DFT results

dielectric-dependent r2SCAN hybrid on r2SCAN geometries predicts that substitutional Cr on the Si site at the interstitial-type Frank partial dislocation in Si (space group Fd-3m) (Burgers vector 1/3⟨111⟩, line along ⟨110⟩, fault plane (111), core structure: 5/7 ring, with every atom fourfold, one defect per 15.4 Å of line) (remark: the same calculation in r2SCAN missed its lab check) has a binding energy to the dislocation (positive if they attract, charge 0) of 1.58 eV.

optB88-vdW//rev-vdW-DF2 predicts that chd adsorbed on Rh(111) precovered with 2.5 Me-amd per nm² (1.57 nm² cell, Me-amd: N,N'-dimethylacetamidinate, chd: 1,3-cyclohexadiene) (remark: the same calculation in rev-vdW-DF2 missed its lab check on clean surfaces) has an adsorption energy (negative if bound) of -1.66 eV.

DFT-r2SCAN predicts that an O atom (bonded to 1 In and 3 Zn; 2.81 Å from the defect) at interstitial H (charge +1; as a hydroxyl; nearest metals Zn at 2.3 Å, Zn at 2.4 Å, In at 2.5 Å, Zn at 2.5 Å and Zn at 2.6 Å) in amorphous InZnO_x (In/Zn = 1/2) (remark: not checked against measurements; a learned potential made the glass; without the cell's charged background, about 0.2 eV higher per unit of positive charge; with the core hole its sign may differ) has an initial-state O 1s binding-energy shift (relative to its element's mean in the defect-free film) of -0.30 eV and an initial-state O 1s binding-energy shift (relative to the same atom without the defect) of 0.09 eV.

optB88-vdW//rev-vdW-DF2 predicts that Al(C2H5)2Cl* splitting into Al(C2H5)Cl* and C2H5* on the (110) facet of D0₂₃-ZrAl3, Al-terminated (remark: this method puts whole depositions too far uphill) has a reaction energy (each species adsorbed separately) of -0.07 eV.